DFT results

Within HSE06 ΔSCF on r2SCAN+rVV10 geometries, an O atom (in a molecule with no bond to the surface; bonded to H and C; accepting 2 H bonds from O, donating an H bond to O) of intact adsorbed iPrOH on (0001)-oriented α-Al$_2$O$_3$ with its surface hydroxylated to 15.3 bridging OH per nm² (coverage = 0.73/nm2) (remark: not checked against measurements) is found to have a core-level O 1s binding-energy shift (relative to O bonded to H and C in gaseous iPrOH) of -1.97 eV.
[LaF$_6$]³⁻ dissolved in water (octahedral, S = 0) was studied in B3LYP-D4/C-PCM with no outer waters, where its lanthanum–fluorine bond length equals 2.397 Å.
interstitial-type Si defect near the boundary of a SiO$_2$ layer on Si$_3$N$_4$ (6.6 Å into the amorphous Si3N4 from interface 2, bonded to 4 N at charge +4, bonded to 1 H + 2 N + 1 Si at charge -2, Fermi level at the VBM of amorphous Si3N4, against Si) was studied in hybrid DFT (HSE06) (remark: one site in one model; includes a wider rearrangement of the stack; not converged with the cell's size; not checked against measurements), where its formation energy of the defect with charge q = -1 equals 3.77 eV.
Within HSE06 on r2SCAN geometries, an O atom (neighbours Ga at 1.85 Å (which has 4 O), In at 2.08 Å (5 O), In at 2.19 Å (4 O); 3.0 Å from the defect) at an O vacancy holding one H (charge 0; as H on metal; the missing O was bonded to 2 In and 1 Ga; nearest metals In at 1.9 Å, Ga at 2.0 Å, In at 2.2 Å, Zn at 3.9 Å and Zn at 3.9 Å) in low-density a-InGaZnO$_4$ model with ρ = 5.53 g·cm⁻³ (remark: a learned potential made the glass; this form is never the stable one in HSE06) is found to have a s-channel spin population in the atom's projector augmented-wave sphere of 0.008 electrons and an on-site p spin magnetisation within the PAW radius of 0.048 electrons.
one Al atom on a free-standing 1H-MoSe$_2$ sheet with an isolated Mo vacancy (at its landing site) was studied in r2SCAN+rVV10, where its net Bader charge of Al equals 2.26 e, its Hirshfeld-partitioned spin magnetization on Al equals 0.07 μB, its total magnetic moment equals 3 μB and its shortest aluminum–selenium distance equals 2.55 Å.
Within scalar-relativistic Hartree-Fock, a pair of neutral V and Ni atoms in vacuum (lowest electronic state found, relative to the separated-atom limit) (remark: not checked against measurements) is found to have an E$_{int}$ at R = 0.2 Å of 11740.5 eV, an E$_{int}$ at R = 0.25 Å of 7118.7 eV, an E$_{int}$ at R = 0.3 Å of 4569.4 eV, an E$_{int}$ at R = 0.35 Å of 3098.6 eV, an E$_{int}$ at R = 0.4 Å of 2199.0 eV and an E$_{int}$ at R = 0.45 Å of 1580.5 eV.
MeSH adsorbed on β-Si3N4(0001) with 6.0 F and 6.0 NH per nm² (non-dissociative adsorption, θ = 0.67 nm⁻²) was studied in r2SCAN+rVV10, where its net atoms-in-molecules (Bader) charge on the adsorbate equals 0.05 e and its ΔE$_{vac}$ on adsorption equals -0.24 eV.
Within ωB97M-V//ωB97X-D3(BJ), gaseous IrH(CO)2 (name: dicarbonylhydridoiridium) is found to have a cation relaxation energy (E$_{relaxed}$ − E$_{neutral}$ geometry) of -0.49 eV and a change in anion energy upon geometry optimization from the neutral structure of -0.29 eV.
HNMe2 adsorbed on fluorinated monoclinic ZrO2(-111), with 18.0 F per nm² (coverage 0.75 per nm², intact) was studied in HSE06-D3//r2SCAN+rVV10 (remark: not checked against measurements; the surface is metastable, as it has a lower form; a bond of the surface opens), where its binding energy to the surface (negative if bound) equals -1.40 eV.
the gas-phase reaction OCHCHCO → OCCHCO + H was studied in r2SCAN+rVV10//PBE0-D3(BJ) (remark: not checked against measurements), where its enthalpy of reaction at 298 K equals 347.9 kJ/mol.
an unsupported (011) nanosheet comprising 6 cationic layers of orthorhombic Pca21-Hf$_{0.5}$Zr$_{0.5}$O$_2$ (polarization along the c axis, alternating Hf/Zr layers, per 37 Å² surface cell: 3 adsorbed H$_2$O per side, 1 H⁺ moved from the positive to the negative side) was studied in r2SCAN+rVV10 (remark: not checked against measurements), where its average bond length d$_{avg}$ of O coordinated to 3 metal atoms at the surface with positive polarization charge equals 2.11 Å, its mean Bader partial charge on oxygen atoms bridging 3 cations at the face toward which the polarization points equals -1.31 e, its ⟨d(M–OH)⟩ for OH bound to 1 cation on the P+ face equals 2.06 Å, its mean atoms-in-molecules (AIM) charge of OH linked to 1 cation on the positively poled face equals -0.68 e, its mean metal–OH distance for OH bonded to 2 metal atoms at the positive polar face equals 2.15 Å and its mean atoms-in-molecules (AIM) charge of OH shared by 2 cations on the positively poled face equals -0.69 e.
Within r2SCAN+rVV10, a C atom (in C5MoO5; bonded to O and Mo; C-O 1.15 Å, C-Mo 2.04 Å; one of 4 alike) of the adsorbed product of the step Mo(CO)6 → Mo(CO)5* + CO on (101) surface of α-cristobalite SiO$_2$ with a single-silanol density of 4.9 nm⁻² (coverage = 0.61/nm2) (remark: the product may have lower forms) is found to have a height above the topmost non-hydrogen atom of the adsorbate-free surface of 1.1 Å.
Pd2PbBi (Cmc21) (r2SCAN structure, axes b < a < c) was studied in r2SCAN+SOC, where its G/A (ballistic) across (001) equals 0.273 ×10¹⁵ S/m², its G/A (ballistic) across (100) equals 0.325 ×10¹⁵ S/m², its G/A (ballistic) across (010) equals 0.336 ×10¹⁵ S/m², its G/A (ballistic) across (110) equals 0.354 ×10¹⁵ S/m², its G/A (ballistic) across (101) equals 0.322 ×10¹⁵ S/m² and its G/A (ballistic) across (011) equals 0.316 ×10¹⁵ S/m².
GaMe3 adsorbed on GaN(0001), with OH on three in four of the top Ga atoms and H2O on the rest (coverage 0.95 per nm², intact) was studied in r2SCAN+rVV10 (remark: not checked against measurements; the slab has an unscreened polarization field; the surface is metastable, as it has a lower form; a bond of the surface opens), where its binding energy to the surface (negative if bound) equals -0.87 eV.
Within HSE06 ΔSCF on r2SCAN+rVV10 geometries, a Cl atom (bonded to 3 In of the surface) of reacted MoO2Cl2 (split into ClMoO2 (on In and O) and Cl (on In)) on bare (111) surface of cubic bixbyite In$_2$O$_3$ (coverage = 0.56/nm2) (remark: its lab check passed, but had no case like this; other products may be lower) is found to have a Cl 2p3/2 core ionization energy (relative to the vacuum level of the surface with no adsorbate, calibrated using one experimental peak) of 204.31 eV.
Within rev-vdW-DF2, Cp adsorbed on Al/Ni-terminated NiAl(110) precovered with 2.1 I per nm² (0.94 nm² surface supercell) (remark: this method missed its lab check on clean surfaces) is found to have a reaction energy of formation from gaseous CH$_4$ and gaseous H$_2$ of 5.23 eV and an adsorption energy difference from the bare surface (positive if weaker) of -0.15 eV.